Simulation summary

TM gives NiAuSn₆(101̄0) (#148) (9.2 Å film) (remark: doubtful: it includes the strain energy of another functional's geometry) a surface energy γ of 0.60 J m-2.
r²SCAN+rVV10 gives a neutral Pt-on-Fe antisite in Fe₃PtNi₄ (#166) (32-atom cell) a DOS within ~0.4 eV of EF of 0.786 states/eV per atom, a spin polarisation in the vicinity of the Fermi level of -66.19 % and a largest single-site spin moment (m_max) of 3.117 Bohr magnetons.
r2SCAN predicts that a substitutional Ta impurity at the Ti site (site 1 of 2) in Ti₄AlSiC₂ (#187) (1 in 16) has a lattice constant a of 3.055 Å, a unit cell dimension c of 13.24 Å, an avg. dopant–NN distance (3 neighbors) of 2.156 Å and a change in average atomic volume of 0.192 %.
HSE06 predicts that a neutral vacancy on the Zr sublattice (12-fold site) in Zr₈N₂O (#12) (33-atom cell) has a DOS within ~0.4 eV of EF of 0.448 states/eV per atom.
LDA gives a substitutional Bi impurity at the Sb site in AgCu₂SbSe₄ (#121) (1 in 4) a DOS within ~0.4 eV of EF of 0.391 states/eV per atom.
HSE06 predicts that Al₅B₂₀C₂N₂₃ (#1) (close pair) has a calculated width of the largest electronic gap close to EF of 4.273 eV and a calculated occupied-unoccupied gap of 4.273 eV.
PBEsol predicts that W₄MnCr₇Ge₂Si₂ (#42) has an atomic volume of 12.7 Å^3/atom.
r²SCAN+SOC predicts that a substitutional Al impurity at the Ga site (site 2 of 3) in La₂Zn₃Ga₄Sn (#21) (1 in 12) has a substitutional energy of 0.18 eV.
PBEsol predicts that Cs₂BaCdAs₂ (#115) has a B0 of 21 GPa.
PBEsol predicts that Gd substituting for Mo in gamma-MoC (P-6m2) (1 in 18) has a lattice constant a of 2.918 Å, a unit cell dimension c of 2.823 Å, an avg. dopant–NN distance (6 neighbors) of 2.340 Å and a change in average atomic volume of 2.477 %.
HSE06 predicts that a neutral Ag vacancy (14-fold site) in LaAg6Al2 (P4/mmm) (36-atom cell, from the pure elements) (remark: doubtful: it includes the strain energy of another functional's geometry) has a ΔEf of 0.92 eV.
EAM (force field) gives Ti₂PtAl₃ (#194) (remark: doubtful: it relaxed to a cell whose proportions differ from the given one's by over 8%) a C44 of 17.46 GPa, a Poisson's ratio from the Hill-averaged bulk and shear moduli of 0.400, a longitudinal sound velocity vl (polycrystalline) of 4.532 km s⁻¹, a polycrystalline transverse sound velocity of 1.853 km s⁻¹ and an elastic Debye temperature θD of 244.9 K.
r2SCAN predicts that Rh₃Pt₇(100) (#12) (6.9 Å film) has an average nearest-neighbour interatomic distance of 2.616 Å, a geometric slab thickness excluding atomic radii of 5.218 Å and a separation of the closest pair of atoms of 2.589 Å.
PBEsol predicts that PtNi₃(101̄0) (#166) (4.5 Å film) has a work function φ of 5.17 eV.
HSE06 predicts that LaSc₅Zn₄(110) (#123) (9.4 Å film) has a work function φ of 3.61 eV.
r²SCAN+SOC predicts that the (11-20) surface of YSc2Pd4Zn (R-3m) (4.6 Å film) (remark: doubtful: it includes the strain energy of another functional's geometry) has a surface energy γ of 1.18 J m-2.
rev-vdW-DF2 predicts that a neutral vacancy on the Pd sublattice (site 1 of 2) in ordered PdTeSe₀.₅S₀.₅ (#4) (24-atom cell, from the pure elements) (remark: doubtful: it includes the strain energy of another functional's geometry) has a ΔEf of 1.01 eV.
PBEsol predicts that a neutral vacancy on the Si sublattice (next to 1 Co, 3 Ni, 3 Pt and 3 Si) in CoPtNiSi₃ (#160) (24-atom cell) has a DOS within ~0.4 eV of EF of 0.506 states/eV per atom.
PBEsol gives CaCoNi₂Ga₄(112̄0) (#166) (10.0 Å film) a work function φ of 4.28 eV.
r2SCAN predicts that a substitutional Sb impurity at the S site (site 1 of 2) in a sheet of Zr₃S₅Te (1 in 20) has a lattice constant a of 6.487 Å, a thickness between the outermost atoms of 3.854 Å, an avg. dopant–NN distance (3 neighbors) of 2.936 Å and a change in the in-plane area per atom of -0.018 %.
r2SCAN predicts that Mg₂HfGa₅(100) (#139) (6.0 Å film) has an average nearest-neighbour interatomic distance of 2.877 Å, a geometric slab thickness excluding atomic radii of 4.628 Å and a separation of the closest pair of atoms of 2.756 Å.
LAK predicts that Al15SiP12As4 (Imm2) (remark: doubtful) has a largest single-site spin moment (m_max) of 0.063 Bohr magnetons.
r2SCAN predicts that ramsdellite TiO₂ (#62) has a strong-absorption onset (α = 10 μm⁻¹) of 3.371 eV, a refractive index at a wavelength of 589 nm of 2.613, an absorption index k at 589 nm of 0.000 and a refractive index at a wavelength of 193 nm of 2.041. In the lab, TiO2 (anatase, I41/amd) shows a refractive index of 2.52.
HSE06 predicts that ordered NbAs₀.₂₅P₀.₇₅ (#8) has a DOS within ~0.4 eV of EF of 0.152 states/eV per atom.
HSE06 predicts that the (110) surface of Co2PtCu2 (Immm) (8.4 Å film) (remark: doubtful: the cells may be in different spin or electronic states, so their differences needn't come from the stated change) has a DOS within ~0.2 eV of EF of 0.294 states/eV per atom, a spin polarisation in the vicinity of the Fermi level of -15.48 % and a largest single-site spin moment (m_max) of 2.064 Bohr magnetons.
MACE-MPA-0 (machine-learned potential) predicts that Cu₂ReCo₃Si₃ (#38) (remark: doubtful: it relaxed to a cell whose proportions differ from the given one's by over 8%) has an elastic Debye temperature θD of 366.1 K.
HSE06 predicts that IrRh₄In₅(110) (#123) (8.8 Å film) has a DOS within ~0.2 eV of EF of 0.324 states/eV per atom.
HISS predicts that Cd₃Hg₃S₄Te₂ (#156) has a calculated width of the largest electronic gap close to EF of 0.244 eV and a calculated occupied-unoccupied gap of 0.244 eV.
HSE06 gives FeAuZn (P4/nmm) a DOS within ~0.2 eV of EF of 0.290 states/eV per atom, a spin polarisation in the vicinity of the Fermi level of -25.03 % and a largest single-site spin moment (m_max) of 3.092 Bohr magnetons.
HISS predicts that a neutral vacancy on the Hf sublattice in HfSe (#194) (36-atom cell) has a DOS within ~0.4 eV of EF of 0.270 states/eV per atom.
PBEsol gives a neutral C vacancy in Li2CO3 (P63/mcm) (36-atom cell, from the pure elements) a ΔEf of 6.17 eV.
PET-OMAD-S (machine-learned potential) gives Ta3V2C5 (C2/m) a ΔHf of -0.60 eV atom⁻¹.